| Compound | Symmetry | Case | Theory | Remark | Result |
|---|---|---|---|---|---|
| ZnMg<sub>2</sub>Si | - | thin (010)-oriented layer, about 8 Å thick (on the ordered crystal's own axes) | BEEF-vdW | - | workfunction 4.22 eV |
| WTaO<sub>4</sub> | - | thin (100)-oriented layer, about 8 Å thick ({001} on the underlying tetragonal axes) | HSE06 | - | computed band gap E<sub>g</sub> 0.00 eV |
| Al<sub>3</sub>GaInP<sub>5</sub> | R3m, #160 | - | PBEsol | - | average electron effective mass 0.35 mₑ |
| Nb<sub>2</sub>Te<sub>3</sub> | P2<sub>1</sub>/m, #11 | neutral Te vacancy (V<sub>Te</sub>) (5-fold site), 30-atom cell, Te-rich | HSE06 | doubtful: it includes the strain energy of another functional's geometry | E<sub>f</sub> 2.86 eV |
| Ca<sub>5</sub>SrTe<sub>6</sub> | C2/m, #12 | Se-for-Te substitution (Se<sub>Te</sub>) (site 1 of 2), 1 in 18 | HSE06 | - | computed width of the largest electronic gap close to E<sub>F</sub> 2.362 eV; computed gap between the highest occupied and lowest unoccupied levels 2.362 eV |
| Sn<sub>3</sub>Se<sub>4</sub> | C2/m, #12 | - | PBEsol | - | N(E) within ~0.2 eV of E<sub>F</sub> 0.387 states/eV per atom; G<sub>H</sub> 13.76 GPa; aggregate Young's modulus Y (VRH) 37.30 GPa; Voigt-Reuss-Hill Poisson ratio ν<sub>VRH</sub> 0.356; aggregate compressional wave velocity V<sub>P</sub> 3.243 km s⁻¹; v<sub>t</sub> (polycrystal) 1.534 km s⁻¹ |
| Pd<sub>5</sub>Te | C2/m, #12 | - | vdW-DF3-opt2 | - | V/N 16.1 Å3/atom |
| Ti<sub>4</sub>Sc<sub>4</sub>Si<sub>3</sub>Ge | I4mm, #107 | - | MS-PBEl | - | N(E) within ~0.4 eV of E<sub>F</sub> 0.818 states/eV per atom |